Simulation summary

Calculations on the monoclinic CuF2(0 0 1) surface (4.7 Å thick) with GGA-PBE yield a mean NN distance of 1.877 Å, a vertical distance between the film's topmost and bottommost nuclei of 4.460 Å and a shortest interatomic distance of 1.875 Å.

Calculations on the (110) surface of Heusler Ni2MnSn in Fm-3m (6.4 Å film) with GGA-PBE yield an electron work function of 4.5 eV.

In experiments on GaAs (F-43m), the electron affinity is 4.07 eV (single crystal, (110) face, photoelectric threshold minus gap). Calculations on the (110) surface of SC16 GaAs in Pa-3 (12.2 Å film) with WC yield an electron affinity χ of 4.3 eV.

With PBE+D3(BJ), we obtain for a sheet of rhombohedral MoAsBr in R3m, no. 160 (2-layer-thick film) (remark: doubtful) an electron work function of 5.8 eV.